Within LDA, NbWMo (P3m1) (at 16 GPa) (remark: doubtful: it includes the strain energy of another functional's geometry) is found to have an enthalpy with the C2/m phase taken as zero of -6.72 meV atom⁻¹.

Within SevenNet-l3i5 (machine-learned potential), VSn (P6/mmm) (-1% biaxial strain in the (10-10) plane) is found to have a volume per atom of 19.7 Å^3/atom.